Computed values

When CaZrAs (space group P4/nmm) is calculated with r²SCAN, the modulus of rigidity (G) is 45.9 GPa, the Young's modulus E is 114 GPa, the Poisson's ratio ν is 0.24, the calculated density is 4.89 g/cc, the B is 72.3 GPa and the universal anisotropy index A^U is 0.36.

When MnVO₄ (space group Imma, no. 74) is calculated with r2SCAN+U, the modulus of rigidity (G) is 71.9 GPa, the Young's modulus E is 182 GPa, the Poisson's ratio ν is 0.27, the calculated density is 4.46 g/cc, the B is 105 GPa and the universal anisotropy index A^U is 2.4.

When ScTiCo₂Sb₂ (space group Pmn2₁, no. 31) is calculated with r²SCAN, the modulus of rigidity (G) is 62.6 GPa, the Young's modulus E is 162 GPa, the Poisson's ratio ν is 0.29, the calculated density is 7.11 g/cc, the B is 129 GPa and the universal anisotropy index A^U is 0.23.

We ran r²SCAN on Mg2Rh4InGe (space group P4/mmm) and found that its modulus of rigidity (G) is 86.9 GPa, its Young's modulus E is 222 GPa, its Poisson's ratio ν is 0.28, its calculated density is 9.15 g/cc, its B is 168 GPa and its universal anisotropy index A^U is 0.05.

When Ti₄NbMn (space group C2/m, no. 12) is calculated with r²SCAN, the modulus of rigidity (G) is 56.5 GPa, the Young's modulus E is 150 GPa, the Poisson's ratio ν is 0.33, the calculated density is 5.92 g/cc, the B is 144 GPa and the universal anisotropy index A^U is 0.28.

When Sc₂Pt₂Ga (space group Immm, no. 71) is calculated with r²SCAN, the modulus of rigidity (G) is 44.4 GPa, the Young's modulus E is 120 GPa, the Poisson's ratio ν is 0.36, the calculated density is 10.1 g/cc, the B is 138 GPa and the universal anisotropy index A^U is 2.0.

We ran r2SCAN+U on La₂CoGaO₆ (space group R3̄, no. 148) and found that its modulus of rigidity (G) is 74.1 GPa, its Young's modulus E is 197 GPa, its Poisson's ratio ν is 0.33, its calculated density is 7.34 g/cc, its B is 194 GPa and its universal anisotropy index A^U is 1.1.

We ran r²SCAN on YSc₃O₆ (space group Ia3̄, no. 206) and found that its modulus of rigidity (G) is 79.5 GPa, its Young's modulus E is 207 GPa, its Poisson's ratio ν is 0.30, its calculated density is 4.21 g/cc, its B is 175 GPa and its universal anisotropy index A^U is 0.04.

When (NH4)2TiP4O13 (space group P-1) is calculated with r2SCAN+rVV10, the modulus of rigidity (G) is 22.6 GPa, the Young's modulus E is 54.7 GPa, the Poisson's ratio ν is 0.21, the calculated density is 2.40 g/cc, the B is 27.5 GPa and the universal anisotropy index A^U is 2.0.

We ran r2SCAN+rVV10 on C₇H₂AgI₃O₂ (space group P2₁/c, no. 14) and found that its modulus of rigidity (G) is 8.5 GPa, its Young's modulus E is 21.6 GPa, its Poisson's ratio ν is 0.27, its calculated density is 3.89 g/cc, its B is 13.9 GPa and its universal anisotropy index A^U is 3.2.

Experimentally, Ti0.5Nb0.5 (alloy, Im-3m) has a Young's modulus of 85 GPa (polycrystal, annealed 800 °C and water quenched). When TiNb (space group P2₁/m, no. 11) is calculated with r²SCAN, the modulus of rigidity (G) is 28.2 GPa, the Young's modulus E is 78.8 GPa, the Poisson's ratio ν is 0.40, the calculated density is 6.65 g/cc, the B is 125 GPa and the universal anisotropy index A^U is 0.26.

As measured, CsErCdTe3 (Cmcm) has a density of 6.016 g/cm³ (orthorhombic, X-ray density). When CsErCdTe₃ (space group Cmcm, no. 63) is calculated with r2SCAN+rVV10, the modulus of rigidity (G) is 15.1 GPa, the Young's modulus E is 37.0 GPa, the Poisson's ratio ν is 0.23, the calculated density is 6.04 g/cc, the B is 21.2 GPa and the universal anisotropy index A^U is 0.87.